crystal; symmetry; system; method; result
RbAg2BiBr6; R3; -; HSE06 hybrid DFT; "theoretical minimum vertical gap between the valence and conduction bands 3.18 eV; theoretical band gap including spin-orbit coupling 2.39 eV; theoretical direct gap E_g,dir with spin-orbit coupling included 2.41 eV"
HfTi2Se; Cmcm; -; r2SCAN meta-GGA; "ε_2^inter(3 eV) 18; ε_2^inter(5 eV) 8.4"
Y2Si; P-62m; -; r2SCAN meta-GGA; "volume-specific absorption cross-section σ_abs/V of a small sphere in H₂O (400–700 nm) 15 μm²/μm³; volume-specific absorption cross-section σ_abs/V of a small sphere in H₂O (700–1350 nm) 3.9 μm²/μm³"
NaBa2TcN4; Pmmn; -; r2SCAN meta-GGA; "minimum technetium–nitrogen bond distance d_min 1.80 Å; minimum sodium–nitrogen bond distance d_min 2.35 Å; minimum barium–nitrogen bond distance d_min 2.68 Å"
Ba2YTaS6; R-3m; -; r²SCAN+rVV10 shifted to the HSE06 gap; "theoretical excess of the optical onset over the energy gap 0.33 eV; photon energy at which the direct absorption coefficient reaches 10 μm⁻¹ 2.06 eV; direct optical absorption coefficient α at λ = 589 nm 12 per μm; theoretical maximum power conversion efficiency of a 0.5 μm thick solar cell from direct absorption 23.3 %"
C12H12N4O4Zn; P-1; -; r²SCAN+rVV10; "mean Bader atomic volume of zinc 10.2 Å³; mean Bader atomic volume of carbon 10.1 Å³; mean Bader atomic volume of oxygen 15.8 Å³; mean Bader atomic volume of nitrogen 13.0 Å³; mean Bader atomic volume of hydrogen 6.3 Å³"
K2RhOs3O12; R-3m; -; HSE06 hybrid DFT; maximum absolute local magnetic moment on Os (atomic-sphere integration) 0.73 Bohr magnetons
SrRhIrP2; I-4m2; 193Ir Mössbauer spectrum; r2SCAN meta-GGA; isomer shift (IS) at the Ir site relative to Ir metal -0.22 mm/s
ordered Mg0.5Hg0.5Te; R3m; -; r²SCAN shifted to the HSE06 gap + SOC; "theoretical excess of the optical onset over the energy gap 0.00 eV; photon energy at which the direct absorption coefficient reaches 10 μm⁻¹ 1.96 eV; direct optical absorption coefficient α at λ = 589 nm 10 per μm; theoretical maximum power conversion efficiency of a 0.5 μm thick solar cell from direct absorption 24.2 %"
VCr14Mn; Cmmm; -; r2SCAN meta-GGA; "J_s 0.006 T; DOS spin polarization at E_F 47 %"
Sr2Pt3AuSb4; P-4m2; antimony-121 Mössbauer spectra; r2SCAN meta-GGA; mean IS (vs. InSb) 0.28 mm/s
La2YRu; Cmcm; -; r2SCAN meta-GGA; "La 5d partial density of states at the Fermi level per eV per La atom 0.70; La 4f partial density of states at the Fermi level per eV per La atom 0.079; Y 4d partial density of states at the Fermi level per eV per Y atom 0.60; Ru 4d partial density of states at the Fermi level per eV per Ru atom 0.34"